First-principles data

GFN1-xTB (tight binding) predicts that TaTi4C5 (I4/mmm, no. 139) ((100) plane strained biaxially by +1.6%) has a cell volume per atom of 9.5 Å3/atom.